Calculated properties

Q: What does transition-state theory on optB88-vdW//r2SCAN+rVV10 give for the reaction O-H* + MoOCl4 → O-MoOCl3* + HCl at a full inhibitor layer of butylphosphonic acid (bound by BuPO3H2 + OH* → PC4H10O3* + H2O; 3.4 per nm²), less one molecule per cell, on amorphous SiO₂ surface bearing 4.1 OH groups per nm² (1.45 nm² supercell, gas pressure 10 Pa) (remark: not checked against measurements; one patch of a glass that a learned potential made; the slab has a lower form; with estimated vibrations)?
A: The log10 of the net rate per site in s⁻¹ at 250 °C, ignoring competing reactions is -7.7, the log10 of the net rate per site in s⁻¹ at 400 °C, ignoring competing reactions is -5.0 and the log10 of the net rate per site in s⁻¹ at 550 °C, ignoring competing reactions is -4.2.